Computed values

Q: What does GFN1-xTB (tight binding) give for NiRu7 (Fm-3m, cubic)?
A: The bulk modulus is 190 GPa.